Simulation summary

* Sc$_{2}$Pt$_{3}$CuSi$_{4}$ (P$\bar{4}$m2, no. 115), neutral Si-on-Pt antisite defect (5-fold site), 40-atom cell: r²SCAN density of states within about 0.4 eV of the Fermi level 0.362 states/eV per atom
* Ag$_{4}$Ge$_{2}$S$_{4}$TeSe (Cm, no. 8): CAM-B3LYP theoretical band gap 4.18 eV
* Sc3PtGa2Al3 (P-62m): rMS-RPBEl density of states within about 0.4 eV of the Fermi level 0.275 states/eV per atom
* zinc silicate-V, Ga dopant on a Zn site (site 2 of 3), 1 in 8: MACE-MPA-0 (machine-learned potential) substitution energy 0.14 eV
* CsAlTe$_{2}$ (C2/c, no. 15), P dopant on a Te site, 1 in 24: r2SCAN+D3(BJ) (remark: doubtful: it includes the strain energy of another functional's geometry) substitution energy 1.70 eV
* Sr2Cu2CoO2Se2 (I4/mmm), (100) surface, 5.8 Å film: GGA-PBEsol net moment 0.26 μB/atom
* MgHg2MnTe4 (P-4m2): HSE theoretical band gap 1.00 eV
* BaSr$_{4}$InAl$_{5}$ (P$\bar{6}$m2, no. 187), Ga dopant on an Al site (3-fold site), 1 in 20: r²SCAN lattice constant a 5.893 Å, lattice constant c 11.00 Å, mean distance from the doped site to its 3 nearest neighbours 2.692 Å, change in volume per atom -0.395 %